DFT results

1. InAlO3 (space group C2/m, monoclinic): PBE+D3(BJ) me* 0.29 m₀
2. GaSc2AlO6 (space group R3, rhombohedral): DFT-LDA me* 0.61 m₀
3. ZrGeSi4N8 (space group P1, triclinic): GGA-PBE me* 0.54 m₀
4. NaLiCo2O4 (space group C2/m, monoclinic): GGA-PBE (remark: doubtful) me* 1.35 m₀
5. Mg2Cd4ZnHgTe8 (space group Imm2, orthorhombic): PBE+D3(BJ) me* 0.06 m₀
6. Mg3CdSnSiO8 (space group R3m): GGA-PBEsol me* 0.29 m₀
7. Ge2SSe (space group Pmc21): GLLB-SC me* 0.26 m₀
8. MgAl2S4 (space group R-3m), sheet, 1 layer: PBE+D3(BJ) me* 0.35 m₀
9. InAlS3 (space group Cm, monoclinic), 2D sheet, 1 layer: PBE+D3 me* 0.44 m₀
10. boron nitride (BN) (space group P-6m2, hexagonal), 2D sheet, 1 layer: rev-vdW-DF2 me* 0.95 m₀
11. Sn2GeSSe5 (space group Cm, monoclinic): r2SCAN+D3(BJ) me* 0.36 m₀
12. CdMg3S3Se (space group R3m, rhombohedral): r2SCAN+rVV10 me* 0.24 m₀
13. Ga4AlP4As (space group Imm2, orthorhombic): GGA-PBEsol (remark: doubtful) me* 0.32 m₀
14. ScNbO4 (space group I41/a): GGA-PBEsol me* 2.01 m₀
15. Sb2SeTe2 (space group R3m, rhombohedral), 2D sheet, 2 layers: r2SCAN+D3(BJ) me* 0.13 m₀
16. HgZnS2 (space group P3m1, trigonal): GGA-PBEsol me* 0.06 m₀
17. In4P3As (space group Cm, monoclinic): GGA-PBEsol me* 0.03 m₀
18. SnSi2GeO8 (space group P-1, triclinic): GGA-PBE me* 0.30 m₀
19. Sn2PtSSe5 (space group Cm, monoclinic), 2D sheet, 1 layer: r2SCAN+D3(BJ) (remark: doubtful) me* 0.66 m₀
20. Ga4AlPAs4 (space group Imm2): r2SCAN+D4 me* 0.09 m₀
21. Sn3GeO4, sheet: GGA-PBEsol me* 0.84 m₀
22. WMoSeTe3 (space group Pm, monoclinic): DFT-LDA me* 0.53 m₀
23. Zn4Sn2SiGeN8 (space group P1): PBE+D3(BJ) me* 0.16 m₀
24. Na2TaNbS6 (space group R3): GGA-PBEsol (remark: doubtful) me* 0.77 m₀
25. Hf2MoWO10 (space group Pm, monoclinic): GGA-PBEsol me* 2.52 m₀
26. Cd2MgZnTe4 (space group I-4, tetragonal): GGA-PBE me* 0.09 m₀
27. WMoO6 (space group Pmn21): DFT-LDA me* 0.73 m₀
28. Sc2AlGaN4 (space group Cm, monoclinic): GGA-PBE me* 0.41 m₀
29. 2H-WTe2 (space group P63/mmc), sheet, 4 layers: rev-vdW-DF2 me* 0.44 m₀
30. defect chalcopyrite ZnGa2Se4 (space group I-4): GGA-PBE me* 0.13 m₀
31. BiSbTe2Se (space group R3m, rhombohedral): PBE+D3(BJ) (remark: doubtful: the gap is so narrow that the bands may be inverted) me* 0.12 m₀
32. Hg2ZnTe3 (space group Imm2, orthorhombic): r²SCAN (remark: doubtful: the gap is so narrow that the bands may be inverted) me* 0.02 m₀